Q: What does ωB97M-V/SMD//B3LYP-D4 with no outer waters give for GeF5(H2O)⁻ (aq) (S = 0 state in an octahedral environment)?
A: The IAO charge on Ge is 1.90 e, the mean IAO ligand charge ⟨q(F)⟩ is -0.63 e, the total IAO partial charge of the H₂O ligand is 0.23 e and the IAO charge on the most positive H is 0.449 e.

Task: estimate the ωB97M-V/SMD//B3LYP-D4 with no outer waters result for the aqueous [GeF2(OH)2(H2O)2] complex (S = 0 state in an octahedral environment).
Answer: IAO charge on Ge 1.79 e, mean IAO ligand charge ⟨q(F)⟩ -0.62 e, mean IAO charge of the hydroxo ligands -0.49 e, mean IAO fragment charge per aquo ligand 0.22 e and IAO charge on the most positive H 0.445 e